Computed values

crystal & symmetry & system & theory & remark & result \\
\hline
monoclinic AsBiDySbSe$_6$ & P2$_1$/m, no. 11 & - & r²SCAN+rVV10 & 4f moments left out & net magnetization 0.00 μB per atom \\
monoclinic N$_6$Zn & P2$_1$/c, no. 14 & - & HSE06+D3 & - & calculated direct band gap 5.38 eV; ρ 2.56 g/cm^3; energy above the lowest-energy combination of other phases 487 meV per atom \\
AgCu2VSe4 & P-42m & temperature: 300 & Boltzmann equation in r²SCAN & - & Tr(κ$_L$)/3 at 300 K from DFT (r2SCAN) and the Boltzmann transport equation 3.50 W/(m·K); minimum over directions of the lattice thermal conductivity κ$_l$ at 300 K from r2SCAN Boltzmann transport 2.54 W/(m·K); lattice thermal conductivity anisotropy ratio κ$_{max}$/κ$_{min}$ at 300 K (BTE, r2SCAN) 1.57; average phonon linewidth-to-frequency ratio at 300 K from the Boltzmann transport equation with r2SCAN 2.20 %; fraction of the phonon thermal conductivity carried by interband tunneling at 300 K (r2SCAN BTE) 1.58 % \\
orthorhombic GeMo$_3$Si$_5$ & Fmm2, no. 42 & - & DFT (PBEsol) & - & rigidity modulus 183 GPa; elastic modulus 426 GPa \\
trigonal MgO$_6$TeTi & P312, no. 149 & - & r²SCAN+U & - & ΔE$_f$ -2.28 eV/atom \\
wurtsalt N$_2$ZnZr & - & - & r²SCANh, of the electrons alone, at long wavelengths & - & n$_{max}$ − n$_{min}$ 0.274; refraction index 2.716 \\
trigonal LaO$_6$SbZr & P312, no. 149 & - & PBE0 & - & calculated direct band gap 5.90 eV; calculated E$_g$^SOC 5.89 eV; ρ 5.72 g/cm^3; energy above the lowest-energy combination of other phases 43 meV per atom \\
rhombohedral InOSc & R-3m, no. 166 & - & DFT (r2SCAN) & - & second-highest principal plasma energy divided by the highest 1; solar-weighted absorptance of a planar surface 39 %; visible light transmission (VLT) at 200 nm film thickness 0.00 %; localized surface plasmon resonance quality factor −ε$_1$/ε$_2$ at 555 nm 0.00; reflectivity at 555 nm 55 %; difference in %R between polarizations (λ = 555 nm) 8 points \\
rhombohedral Sb$_2$SeZn & R3m, no. 160 & - & hybrid DFT (HSE06) & - & calculated direct band gap 0.88 eV; ρ 5.39 g/cm^3; energy above the lowest-energy combination of other phases 112 meV per atom \\
tetragonal AlIn$_2$Sb$_3$ & I-4m2, no. 119 & - & r²SCAN+rVV10 & - & ΔE$_f$ -0.20 eV/atom \\
orthorhombic CaFLaO$_4$ & Pnma, no. 62 & - & DFT (r2SCAN) & - & bulk modulus B 91 GPa \\
LaIn3S6 & P21/m & - & AMSET without the carriers' screening of phonons (r²SCAN's bands fitted to HSE06's, with spin-orbit coupling) & - & relative contribution of polar optical phonons to electron scattering in the pure crystal at 900 K 97 %; thermoelectric power factor (PF) anisotropy ratio, best/worst axis, with electron doping optimised for the best axis (AMSET, T = 900 K) 16.5; maximum n-type power factor along the best axis at 900 K (AMSET) 5.4 μW/(cm K²); σ (AMSET, n$_e$ = 10¹⁹ cm⁻³, T = 900 K) 20 S/cm; AMSET-calculated mobility at 900 K for an electron concentration of 10¹⁹ cm⁻³ 12 cm²/(V s) \\
rhombohedral BiS$_3$Sc & R3m, no. 160 & - & hybrid DFT (HSE06) & - & calculated direct band gap 2.05 eV \\
monoclinic Ca$_3$Mo$_2$O$_7$ & Cc, no. 9 & - & r²SCAN+U, quasi-harmonic to first order & - & average linear thermal expansion coefficient at 300 K (r2SCAN+U) 7.6 ppm/°C; average linear CTE (300–1000 K, r2SCAN+U) 8.9 ppm/°C; mode-averaged Gruneisen parameter ⟨γ⟩ at T = 300 K calculated with r²SCAN+U 1.34; (∂p/∂T)_V (300 K, r2SCAN+U) 3.45 MPa/K \\
tetragonal Al$_2$Fe$_3$Si$_3$ & P-4n2, no. 118 & - & DFT (r2SCAN) & - & ΔE$_f$ -0.16 eV/atom \\
rhombohedral B$_2$Pd$_3$ & R-3c, no. 167 & spin-orbit: if heavy & DFT (r2SCAN) & - & r2SCAN electron-phonon resistivity at 300 K in the lowest-resistivity direction, including any SOC correction 16.24 μΩ·cm; resistivity anisotropy ρ$_{max}$/ρ$_{min}$ (r2SCAN, with any spin-orbit correction) 1.05; phonon contribution to the resistivity at 77 K from Ziman's formula with the r2SCAN functional and any spin-orbit coupling (SOC) correction 2.65 μΩ·cm; temperature coefficient of the phonon-limited resistivity at 300 K (r2SCAN, with any spin-orbit correction) 0.385 % per K; electron mean free time in the Drude model at 300 K 15.5 fs; ħω_p (r²SCAN) 4.37 eV \\
cubic MgOSr$_3$ & Pm-3m, no. 221 & - & r²SCAN+rVV10 & the magnetic order is undecided & net magnetization 0.07 μB per atom \\
Mg2HfB6 & P6/mmm & - & r²SCAN+rVV10 & - & bulk modulus B 176 GPa \\
tetragonal Cd$_4$MgTe$_5$ & I-4m2, no. 119 & - & strained cells' levels (r²SCAN, without spin-orbit coupling) & - & hole deformation potential 1.8 eV \\
orthorhombic Cs$_2$SnTe$_4$Zn & Fddd, no. 70 & - & r²SCAN+rVV10 & - & ρ 4.78 g/cm^3; energy above the lowest-energy combination of other phases 34 meV per atom; cohesive energy per atom 2.86 eV/atom \\
monoclinic Al$_2$Bi$_5$O$_{12}$ & C2/m, no. 12 & - & DFT (r2SCAN) & the magnetic order is undecided & net magnetization 0.05 μB per atom \\
KLa2Ga3Ge5As4O2 & Pm & - & Boltzmann equation in r²SCAN & - & fraction of the phonon thermal conductivity carried by interband tunneling at 300 K (r2SCAN BTE) 4.84 %; ratio of the largest to the smallest principal lattice thermal conductivity at 300 K calculated with r2SCAN 5; lattice thermal conductivity along the least conductive direction at 300 K (r2SCAN) 1.64 W/(m·K); mean relative phonon linewidth at 300 K (r2SCAN) 1.0 %; Tr(κ$_L$)/3 at 300 K from DFT (r2SCAN) and the Boltzmann transport equation 5.79 W/(m·K) \\
tetragonal Cu$_2$Li$_4$S$_8$TaV & P-4m2, no. 115 & - & DFT (r2SCAN) & - & mean atomic volume 24.4 Å^3/atom \\
orthorhombic Pr$_2$Sb$_4$Sn & Immm, no. 71 & - & DFT (r2SCAN) & 4f moments left out & net magnetization 0.00 μB per atom \\
orthorhombic O$_5$Sb$_2$Si (100) & Cmc2$_1$, no. 36 & - & DFT (r2SCAN) & - & VBM depth below vacuum 7.39 eV \\
tetragonal CdSiTe$_4$Zn & I-4, no. 82 & - & r²SCAN+rVV10 & - & ΔE$_f$ -0.32 eV/atom \\
orthorhombic LuNdO$_6$Sc$_2$ & Pmn2$_1$, no. 31 & - & DFT (r2SCAN) & - & high-frequency dielectric constant ε$_∞$ (r2SCAN) 4.46 \\
cubic K$_2$S$_3$Sn$_2$ (100) & I2$_1$3, no. 199 & - & r²SCAN+rVV10 & - & surface formation energy 0.32 J m-2 \\
trigonal F$_4$TbTl (01-11) & P3m1, no. 156 & - & DFT (r2SCAN) & - & surface formation energy 0.41 J m-2 \\
hexagonal Co$_2$Fe$_4$Se$_5$Te (11-21) & P-6m2, no. 187 & - & DFT (r2SCAN) & - & surface formation energy 0.50 J m-2 \\
rhombohedral BaCdSn$_{19}$Sr$_3$Zn$_3$ & R3m, no. 160 & - & r²SCAN+rVV10 & - & net magnetization 0.00 μB per atom \\
rhombohedral Mg$_2$SSe & R-3m, no. 166 & - & hybrid DFT (HSE06) & - & minimum vertical separation between the two lowest conduction bands near the CBM (HSE06, up to 5 eV) 0.89 eV; limited density-of-states mass m$_d$ for electrons with the HSE06 hybrid functional 1.32 m_e \\